At the optB88-vdW//rev-vdW-DF2 level, formation of cyclo[C(CH3)CH2CH2CH2CH]* and H* from cyclo[C(CH3)CH2CH2CH2CH2]* on the Rh(111) facet (remark: not checked against measurements) shows a reaction energy (each species adsorbed separately) of -0.43 eV. At the rev-vdW-DF2 level, the reaction CNH* → CN* + H* on Mo(321) (remark: not checked against measurements) shows a reaction energy (each species adsorbed separately) of -0.81 eV. At the RPBE//rev-vdW-DF2 level, the elementary step Co(CH2CHCH2)(CO)3* + * → Co(CO)3* + CH2CHCH2* on Si-terminated CoSi2(111) (remark: this method puts whole depositions too far uphill; an adsorbed state has a lower form, perhaps behind a barrier) shows a reaction energy (each species adsorbed separately) of -1.09 eV. According to rev-vdW-DF2//r²SCAN+rVV10, the reaction Mo(CO)6 → Mo(CO)5* + CO* at a full inhibitor layer of butyl(dimethylamino)dimethylsilane (bound by SiMe2(nBu)(NMe2) → SiC8H20N* + ½ H2; 2.0 per nm²), less one molecule per cell, on bare W(110) slab (1.48 nm² cell) (remark: not checked against measurements) has a reaction energy (from the separated reactants to the adsorbed products) of -4.91 eV. According to r²SCAN+rVV10//rev-vdW-DF2, dissociation of adsorbed CH2CH into C2H2* and H* on Si-terminated NbSi2(10-12) (remark: not checked against measurements) has a reaction energy (each species adsorbed separately) of -0.14 eV. At the rev-vdW-DF2//r²SCAN+rVV10 level, the reaction WF6 → WF5* + F* at a full inhibitor layer of bis(dimethylamino)dimethylsilane (bound by SiMe2(NMe2)2 + H* → SiC4H12N* + C2H7N; 2.1 per nm²) on amorphous SiO2 with 4.1 OH per nm² (1.45 nm² cell) (remark: not checked against measurements; a product has no bond to the surface, and might desorb; a surface atom is drawn up, over an unknown barrier; one patch of a glass that a learned potential made; the slab has a lower form) shows a reaction energy (from the separated reactants to the adsorbed products) of -0.55 eV. At the HSE06-D3(BJ)//r²SCAN+rVV10 level, the reaction O-H* + Hf(NMe2)4 → O-Hf(NMe2)3* + HNMe2 (Hf(NMe2)4 = tetrakis(dimethylamido)hafnium) at a full inhibitor layer of benzenethiol (bound by PhSH + OH* → C6H5S* + H2O; 4.2 per nm²), less one molecule per cell, on amorphous HfO2 surface with an OH density of 6.7 nm⁻² (1.19 nm² cell) (remark: not checked against measurements; a surface atom is drawn up, over an unknown barrier; one patch of a glass that a learned potential made; the separated products may be too high) shows a reaction energy (from the separated reactants to the separated products) of -0.04 eV. According to rev-vdW-DF2, the reaction BH2OC(CH3)(CHC(CH3)(O))* → BHOC(CH3)(CHC(CH3)(O))* + H* on Ru(10-15) (remark: not checked against measurements) has a reaction energy (each species adsorbed separately) of -0.31 eV.